Calculated properties

According to r2SCAN+rVV10, tetragonal Li₂Mn₂OS₂ (I4/mmm) has an energy of formation of -1.45 eV per atom.
At the r²SCAN level, trigonal CrO₈RbSe₂ (P-3) shows an energy of formation of -1.31 eV per atom.
At the r2SCAN+rVV10 level, Pd2GaBr7 (C2/m) shows an energy of formation of -0.57 eV per atom.
At the r²SCAN level, tetragonal B₂Nb₂Os (P4/mnc) shows an energy of formation of -0.67 eV per atom.
According to r²SCAN, monoclinic Be₂H₅K (C2) has an energy of formation of -0.24 eV per atom.
At the r²SCAN level, rhombohedral AuH₆K (R-3m) shows an energy of formation of -0.02 eV per atom.
According to r2SCAN+rVV10, Sn5Sb2Te8 (R-3m) has an energy of formation of -0.23 eV per atom.
According to r²SCAN, rhombohedral AuEu₂Rh₃ (R-3m) has an energy of formation of -0.56 eV per atom.
At the r²SCAN level, rhombohedral As₂EuO₇Rb (R3m) shows an energy of formation of -1.96 eV per atom.
At the r2SCANh level, monoclinic B₃BeLiN₄ (Cm) shows an energy of formation of -1.23 eV per atom.
According to r²SCAN, monoclinic MnSe₅Zn₄ (Cm) has an energy of formation of -0.86 eV per atom.
At the r²SCAN level, tetragonal Cs₂Np₂O₇ (I4/mmm) shows an energy of formation of -2.77 eV per atom.
According to r²SCAN, hexagonal B₄CTi₂V (P6₃/mmc) has an energy of formation of -0.94 eV per atom.
At the r2SCAN+rVV10 level, monoclinic CH₅PO (C2/m) shows an energy of formation of -0.31 eV per atom.
According to r²SCAN, cubic Li₂NaSb (Fm-3m) has an energy of formation of -0.70 eV per atom.
At the r2SCAN+rVV10 level, trigonal AlCl₆CsMg (P312) shows an energy of formation of -2.10 eV per atom.